Within hybrid DFT (HSE06), ScCd3AlO6 in R3m, rhombohedral (pressure: 12 GPa) is found to have a computed energy gap of 2.11 eV. Within PET-MAD-S 1.6 (machine-learned potential), Y2SSe2 in C2/m is found to have a formation energy from the elements of -2.28 eV/atom.